[RPBE on r2SCAN geometries] MoC [P-6m2, no. 187], Au impurity, rich limits set by the pure elements or spontaneous vacancies, ignoring other compounds (remark: the same calculation in r2SCAN missed its lab check): equilibrium Ea for Mo-vacancy-assisted diffusion from the ground-state site, Mo-rich = 8.06 eV, activation energy for Mo-vacancy-mediated diffusion at equilibrium under C-rich conditions, referenced to the most stable site = 7.69 eV
[RPBE on r2SCAN geometries] Mo2C [Pbcn], dissolved Na, rich limits set by the pure elements or spontaneous vacancies, ignoring other compounds (remark: the same calculation in r2SCAN missed its lab check): equilibrium Ea for Mo-vacancy-assisted diffusion from the ground-state site, Mo-rich = 5.07 eV, activation energy for Mo-vacancy-mediated diffusion at equilibrium under C-rich conditions, referenced to the most stable site = 4.79 eV